Calculated properties

ScInAl<sub>2</sub>O<sub>6</sub> (scandium indium aluminum oxide) (P2<sub>1</sub>/m, #11) by DFT (r2SCAN) -> volume 9.5 Å³/atom
LaLi<sub>4</sub>Na<sub>2</sub>Sb<sub>2</sub>As (R3m, #160) by r2SCAN+rVV10 -> density 4.18 g/cm³, energy above competing phases 23 meV/atom, cohesive energy 3.06 eV/atom
CuAg<sub>2</sub>PSe<sub>4</sub> (211) (I-4, #82) by r2SCAN+rVV10 (remark: may be polar) -> surface energy 0.48 J/m2
α-NbO<sub>2</sub> (I4<sub>1</sub>/a, #88) by the study of doping limits (r2SCAN, against HSE06's band edges) -> p-type doping limit above the valence-band top 0.39 eV, n-type doping limit below the conduction-band bottom -0.23 eV
intermetallic Co<sub>3</sub>Pt (Amm2, #38) by DFT (r2SCAN) -> calculated band gap 0.00 eV
AuPO<sub>3</sub> (C2/c, #15) by hybrid DFT (HSE06) -> calculated least direct gap 2.58 eV, calculated band gap with spin-orbit coupling 2.49 eV
Cu12Si (Im-3), (110) surface by DFT (r2SCAN) -> surface energy 1.62 J/m2
TlRh<sub>2</sub>O<sub>4</sub> (thallium rhodium oxide) (Fd-3m, #227), (110) surface by DFT (r2SCAN) -> work function 4.58 eV